{"compound": "tetragonal CsCu4Sb3", "space_group": "P4/mmm, No. 123", "method": "r2SCAN+rVV10", "total magnetic moment per atom [Bohr magnetons per atom]": 0.00}
{"compound": "rhombohedral MgThGe3O9", "space_group": "R-3, No. 148", "method": "r2SCAN meta-GGA", "total magnetic moment per atom [Bohr magnetons per atom]": 0.00}
{"compound": "orthorhombic BaVO3Cl", "space_group": "Pnma, No. 62", "method": "r2SCAN meta-GGA", "total magnetic moment per atom [Bohr magnetons per atom]": 0.00}
{"compound": "tetragonal SrGe2", "space_group": "I41/amd, No. 141", "method": "r2SCAN meta-GGA", "total magnetic moment per atom [Bohr magnetons per atom]": 0.00}
{"compound": "monoclinic Cs2Ta2Te3S3", "space_group": "C2, No. 5", "method": "r2SCAN+rVV10", "total magnetic moment per atom [Bohr magnetons per atom]": 0.00}
{"compound": "triclinic Mg9S8Cl14", "space_group": "P-1, No. 2", "method": "r2SCAN meta-GGA", "total magnetic moment per atom [Bohr magnetons per atom]": 0.00}
{"compound": "monoclinic Mg14SnTe16", "space_group": "Cm, No. 8", "method": "r2SCAN+rVV10", "total magnetic moment per atom [Bohr magnetons per atom]": 0.00}
{"compound": "tetragonal CrMn5RhIr5Pd", "space_group": "P4/mmm, No. 123", "method": "r2SCAN meta-GGA", "total magnetic moment per atom [Bohr magnetons per atom]": 0.03}
{"compound": "MgPd2Sb", "space_group": "Fm-3m", "method": "r2SCAN+rVV10", "total magnetic moment per atom [Bohr magnetons per atom]": 0.00}
{"compound": "monoclinic Li2Ca(CO3)2·2H2O", "space_group": "P21/c, No. 14", "method": "r2SCAN+rVV10", "total magnetic moment per atom [Bohr magnetons per atom]": 0.00}
{"compound": "rhombohedral Sc16SnSi15O56", "space_group": "R-3m, No. 166", "method": "r2SCAN meta-GGA", "total magnetic moment per atom [Bohr magnetons per atom]": 0.00}
{"compound": "KBa4Sr3Ir4Ta4O24", "space_group": "P-43m", "method": "r2SCAN meta-GGA", "remark": "the magnetic order is undecided", "total magnetic moment per atom [Bohr magnetons per atom]": 0.02}
{"compound": "tetragonal AgZn2GaSe4", "space_group": "I-42m, No. 121", "method": "r2SCAN+rVV10", "total magnetic moment per atom [Bohr magnetons per atom]": 0.00}
{"compound": "cubic Nb6BiTe", "space_group": "Pm-3, No. 200", "method": "revTPSS", "total magnetic moment per atom [Bohr magnetons per atom]": 0.00}
{"compound": "monoclinic Ca8Ni15AlO24(O2)8", "space_group": "Pm, No. 6", "method": "r2SCAN+U", "total magnetic moment per atom [Bohr magnetons per atom]": 0.02}
{"compound": "cubic SrBi3", "space_group": "Pm-3m, No. 221", "method": "r2SCAN+rVV10", "total magnetic moment per atom [Bohr magnetons per atom]": 0.00}
{"compound": "monoclinic Y5Ta2O12", "space_group": "C2/m, No. 12", "method": "r2SCAN+rVV10", "total magnetic moment per atom [Bohr magnetons per atom]": 0.00}
{"compound": "HfNi6Pd4ZnAl8", "space_group": "I-4", "method": "r2SCAN meta-GGA", "total magnetic moment per atom [Bohr magnetons per atom]": 0.00}
{"compound": "rhombohedral TbYSb2", "space_group": "R-3m, No. 166", "method": "r2SCAN+rVV10", "remark": "4f moments left out", "total magnetic moment per atom [Bohr magnetons per atom]": 0.00}
{"compound": "monoclinic SrSiO2(OH)2", "space_group": "Cc, No. 9", "method": "r2SCAN meta-GGA", "total magnetic moment per atom [Bohr magnetons per atom]": 0.00}
{"compound": "Co2C", "space_group": "Pnnm", "method": "r2SCAN meta-GGA", "total magnetic moment per atom [Bohr magnetons per atom]": 0.00}
{"compound": "hexagonal TiNb2S6", "space_group": "P63/mcm, No. 193", "method": "vdW-DF3-opt2", "total magnetic moment per atom [Bohr magnetons per atom]": 0.00}
{"compound": "tetragonal KGaTe2", "space_group": "I-42d, No. 122", "method": "r2SCAN+rVV10", "total magnetic moment per atom [Bohr magnetons per atom]": 0.00}
{"compound": "tetragonal Ta6Nb2PS", "space_group": "P4mm, No. 99", "method": "r2SCAN meta-GGA", "total magnetic moment per atom [Bohr magnetons per atom]": 0.00}